MgSeO4 (space group Pnma); diffusion Monte Carlo on cohesion (with LDA's fixed nodes); DMC cohesive energy 4.14 eV per atom
tetragonal ZrPbO4 (space group I41/a); diffusion Monte Carlo on cohesion (with LDA's fixed nodes); DMC cohesive energy 5.73 eV per atom
monoclinic LiTeO2Br (space group P21/m); diffusion Monte Carlo on cohesion (with LDA's fixed nodes); DMC cohesive energy 3.43 eV per atom
orthorhombic lithium aluminum diselenide (space group Pna21); diffusion Monte Carlo on cohesion (with LDA's fixed nodes); DMC cohesive energy 3.90 eV per atom
orthorhombic AlNaK2As2 (space group Ibam); diffusion Monte Carlo on cohesion (with LDA's fixed nodes); DMC cohesive energy 2.76 eV per atom
rhombohedral Rb2CaTe2O6 (space group R-3m); diffusion Monte Carlo on cohesion (with LDA's fixed nodes); DMC cohesive energy 3.96 eV per atom
rhombohedral Cs2BaSe2O6 (space group R-3m); diffusion Monte Carlo on cohesion (with LDA's fixed nodes); DMC cohesive energy 4.01 eV per atom
cubic tripotassium antimonide; diffusion Monte Carlo on cohesion (with LDA's fixed nodes); DMC cohesive energy 1.85 eV per atom
trigonal Mg2BaN2 (space group P-3m1); diffusion Monte Carlo on cohesion (with LDA's fixed nodes); DMC cohesive energy 3.65 eV per atom
BaBeF4 (space group Pnma); diffusion Monte Carlo on cohesion (with LDA's fixed nodes); DMC cohesive energy 5.34 eV per atom
Sr3P6O6N8 (space group P-3); diffusion Monte Carlo on cohesion (with LDA's fixed nodes); DMC cohesive energy 5.29 eV per atom
monoclinic cesium calcium orthophosphate (space group P21/m); diffusion Monte Carlo on cohesion (with LDA's fixed nodes); DMC cohesive energy 5.29 eV per atom
orthorhombic tellurium(VI) fluoride; diffusion Monte Carlo on cohesion (with LDA's fixed nodes); DMC cohesive energy 3.01 eV per atom
rhombohedral elemental sulfur (space group R-3); diffusion Monte Carlo on cohesion (with LDA's fixed nodes); DMC cohesive energy 2.82 eV per atom [experiment: S (Fddd): cohesive energy = 2.86 eV per atom (0 K)]
chalcopyrite MgSiAs2 (space group I-42d); diffusion Monte Carlo on cohesion (with LDA's fixed nodes); DMC cohesive energy 3.43 eV per atom
rhombohedral Al2MgSe2S2 (space group R-3m); diffusion Monte Carlo on cohesion (with LDA's fixed nodes); DMC cohesive energy 4.14 eV per atom